Computed values

Formula	Symmetry	Theory	Remark	ΔH_mix relative to CdS (Fm-3m) and MgS (Fm-3m) [meV/atom]
MgCd3S4	Pm-3m	HSE03	doubtful: it includes the strain energy of another functional's geometry	21.70